Compound & System & Method & Remark & Result \\
\hline
N-substituted t-phase HfO$_{2}$ (space group P42/nmc), 3.12% of anion sites N, 1.56% of O sites vacant for charge compensation & epitaxially matched to polar-phase (001) at 0% in-plane biaxial strain, oriented to minimize its own energy, Hf$_{32}$O$_{61}$N$_{2}$ cell & r2SCAN+rVV10 & the tetragonal cell is distorted, and is tetragonal only on average & effective coordination number of Hf 6.4; mean bond distance of Hf to its bonded neighbours 2.127 Å; effective coordination number of O 3.3; mean bond distance of O to its bonded neighbours 2.127 Å; effective coordination number of N 3.8; mean bond distance of N to its bonded neighbours 2.150 Å \\
Ruddlesden-Popper form of Ca$_{5}$Hf$_{4}$O$_{13}$ & stress-free, space group Cmc21 & r2SCAN+rVV10 & not checked against measurements & effective coordination number of Hf 6; largest hafnium shift from the ideal position 0.18 Å; largest oxygen shift from the ideal position 0.72 Å \\
rock-salt MgO with 2 Hf for Mg and 2 Mg vacancies per 16 formula units & most stable of the configurations tested, unstressed C2/m structure & r2SCAN+rVV10 & not checked against measurements & effective coordination number of Hf 5.6; largest hafnium shift from the ideal position 0.21 Å; largest oxygen shift from the ideal position 0.21 Å \\